Computed values

PBEsol on HSE06 geometries gives iridium incorporated on the indium sublattice in c-In2O3 (charge +2, spin 1, on the In site with 6 O at a mean 2.18 Å, about Ci symmetry, nucleus: In with 6 O at 2.10 to 2.41 Å, 3.39 Å from the atom with the most spin, mean of 2 alike) (remark: the isotropic part lacks core polarization) an isotropic part of the ¹¹⁵In hyperfine interaction of 72.5 MHz and an anisotropic ¹¹⁵In hyperfine interaction constant b (A∥ = a + 2b) of 4.49 MHz.